Zn2Hg2S3Se [No. 6]; DFT (PBEsol); Debye temperature ΘD from the average sound velocity 218.5 K
Ti2NbCo [P4/mmm]; DFT (PBEsol); Debye temperature ΘD from the average sound velocity 333.2 K
Fe2Zr3Si4 [No. 12]; DFT (PBEsol); Debye temperature ΘD from the average sound velocity 551.2 K
NbNi3 [P63/mmc]; DFT (PBEsol); Debye temperature ΘD from the average sound velocity 481.3 K
Ti4Tl3InSn4 [No. 8]; PET-OMat-S (machine-learned potential); Debye temperature ΘD from the average sound velocity 180.6 K
Ta5Rh [No. 65]; DFT (PBEsol); Debye temperature ΘD from the average sound velocity 280.6 K
GaAlSb2 [No. 29]; DFT (PBEsol); Debye temperature ΘD from the average sound velocity 261.4 K
Hf3Pt2Ag3 [No. 189]; HSE06 hybrid DFT; Debye temperature ΘD from the average sound velocity 224.0 K
Nb3W [No. 166]; DFT (PBEsol); Debye temperature ΘD from the average sound velocity 247.6 K
Nb4Se3S3 [No. 6]; r2SCAN meta-GGA; Debye temperature ΘD from the average sound velocity 337.9 K
NaLi2MoO3F3 [No. 146]; CHGNet 0.3.0 (machine-learned potential); Debye temperature ΘD from the average sound velocity 343.2 K
Mo2WAl3O12 [No. 12]; CHGNet 0.3.0 (machine-learned potential); Debye temperature ΘD from the average sound velocity 514.3 K